Computed values

Calculations on a Si dangling bond (backed by three Si, a centre of the Pb family) near the interface of SiO2 on Si0.75Ge0.25(110) strained to the silicon lattice (0.7 Å into the Si0.75Ge0.25 from interface 2, total charge 0, reaction: Si• + H2 → Si-H + H) with LC-ωPBE (remark: one path at one site in one model; the released atom ends up bonded, not free; the same calculation in HSE06 missed its lab check) yield a forward barrier of 1.08 eV, a reverse barrier of 0.51 eV and a reaction energy (final less initial state) of 0.58 eV.

Calculations on a regular Hf-O bond near the interface of monoclinic HfO2(001) on amorphous SiO2 (0.3 Å into the monoclinic HfO2 from interface 1, total charge 0, reaction: Hf-O + H2O → Hf-OH + H-O) with r²SCAN (remark: one path at one site in one model; not checked against measurements) yield a forward barrier of 1.48 eV, a reverse barrier of 0.88 eV and a reaction energy (final less initial state) of 0.59 eV.

With HSE, we obtain for a-HfO2/a-In3GaZn2O8 interface with a nearby oxygen vacancy (1.4 Å into the amorphous HfO2 from interface 2, total charge 0, reaction: the O vacancy + H2 → 2 H on its cations) (remark: one path at one site in one model; not checked against measurements) a forward barrier of 0.21 eV, a reverse barrier of 1.31 eV and a reaction energy (final less initial state) of -1.10 eV.

Calculations on a-HfO2/a-Al2O3 interface with a nearby oxygen vacancy (5.5 Å into the amorphous HfO2 from interface 1, total charge +1, reaction: H in the O vacancy → the vacancy + H on a nearby anion) with HISS (remark: one path at one site in one model; not checked against measurements) yield a forward barrier of 3.29 eV, a reverse barrier of 1.14 eV and a reaction energy (final less initial state) of 2.15 eV.

With HSE, we obtain for regular O atom near the a-Al2O3/a-InGaZnO4 interface (2.0 Å into the amorphous Al2O3 from interface 2, total charge +1, reaction: O-H → H on another O, sought towards the channel's middle) (remark: one path at one site in one model; not checked against measurements) a forward barrier of 0.39 eV, a reverse barrier of 0.21 eV and a reaction energy (final less initial state) of 0.18 eV.

Calculations on threefold-coordinated Si with back bonds to one Ge, one O and one Si near the interface of HfO2/SiO2 on Si-strained Si0.75Ge0.25(001) (0.6 Å into the Si0.75Ge0.25 from interface 1, the upper (001) face of Si0.75Ge0.25 against SiO2, total charge -1, reaction: Si-H → H in one of that atom's back bonds) with HSE (remark: one path at one site in one model; a carrier stays in the bands, so the reacting atoms have another charge; this method missed its lab check) yield a forward barrier of 2.22 eV.

With r²SCAN, we obtain for a gallium dangling bond back-bonded to three nitrogen atoms near the interface of HfO2 with the (0001) surface of GaN (0.7 Å into the GaN from interface 1, the Ga face, (0001), of GaN against HfO2, total charge 0, reaction: Ga• + H2 → Ga-H + H) (remark: one path at one site in one model; the released atom ends up bonded, not free; a doubtful saddle; no saddle lies above both ends; not checked against measurements) a forward barrier of 0.82 eV.

With HSE, we obtain for a Si dangling bond (backed by two Si and one O) near the interface of SiO2 on Si(001) under 1.5% biaxial tension (0.7 Å into the Si from interface 2, total charge 0, reaction: Si• + H2 → Si-H + H) (remark: one path at one site in one model; the released atom ends up bonded, not free; this method missed its lab check) a forward barrier of 0.52 eV.

Calculations on threefold-coordinated Si atom bonded to two N and one O, close to the Si4O5N2/Si(001) interface (1.9 Å into the amorphous Si4O5N2 from interface 1, total charge 0, reaction: Si-H + NH3 → Si-NH2 + H2) with RPBE (remark: one path at one site in one model; a route with other bond changes is lower; an end point may not be fully relaxed; more than one step, with one saddle converged; the path dips below its start; not checked against measurements) yield a forward barrier of 2.35 eV.

With LC-ωPBE, we obtain for a Si dangling bond (backed by two C and one N) near the interface of nitrided SiO2 on 4H-SiC(11-20) (0.6 Å into the 4H-SiC from interface 2, total charge 0, reaction: Si• + H2 → Si-H + H) (remark: one path at one site in one model; a doubtful saddle; no saddle lies above both ends; the same calculation in HSE06 missed its lab check) a forward barrier of 0.40 eV.

With HSE, we obtain for a-HfO2/a-InGaZnO4 interface with a nearby oxygen vacancy (0.0 Å into the amorphous HfO2 from interface 1, total charge +2, reaction: H in the O vacancy + H on a nearby anion → the vacancy + H2) (remark: one path at one site in one model; may include a change elsewhere in the stack; not checked against measurements) a forward barrier of 1.43 eV.

Calculations on an O vacancy near the interface of HfO2/SiO2 on Si(110) (0.5 Å into the amorphous SiO2 from interface 1, the upper (110) face of Si against SiO2, total charge 0, reaction: Si-Si + H2 → Si-H + H-Si) with RPBE (remark: one path at one site in one model; not checked against measurements) yield a forward barrier of 1.09 eV, a reverse barrier of 1.78 eV and a reaction energy (final less initial state) of -0.69 eV.

With HSE, we obtain for an N dangling bond bonded to three Ga, close to the interface of Si3N4 on polar GaN faces (0.9 Å into the GaN from interface 2, the N face, (000-1), of GaN against Si3N4, total charge 0, reaction: N• + H2 → N-H + H) (remark: one path at one site in one model; the released atom ends up bonded, not free; an end point may not be fully relaxed; more than one step, with one saddle converged; not checked against measurements) a forward barrier of 0.26 eV.

Calculations on an N vacancy near the interface of Al2O3 on GaN(0001) (1.5 Å into the GaN from interface 1, the Ga face, (0001), of GaN against Al2O3, total charge +2, reaction: H in the N vacancy → the vacancy + H on a nearby anion) with HISS (remark: one path at one site in one model; more than one step, with one saddle converged; not checked against measurements) yield a forward barrier of 1.30 eV and a reverse barrier of 1.08 eV.

With HISS, we obtain for an O vacancy near the interface of amorphous Al2O3 on amorphous InGa3Zn2O8 (2.6 Å into the amorphous InGa3Zn2O8 from interface 1, total charge 0, reaction: the O vacancy + H2 → 2 H on its cations) (remark: one path at one site in one model; not checked against measurements) a forward barrier of 1.16 eV, a reverse barrier of 1.47 eV and a reaction energy (final less initial state) of -0.31 eV.

With r²SCAN, we obtain for a Si dangling bond (backed by two Si and one Ge, a centre of the Pb family) near the interface of SiO2 on Si0.5Ge0.5(001) strained to Si (0.9 Å into the Si0.5Ge0.5 from interface 1, total charge +1, reaction: Si-H + H in a bond of the channel → bare Si + H2) (remark: one path at one site in one model; the same calculation in HSE06 missed its lab check) a forward barrier of 1.10 eV.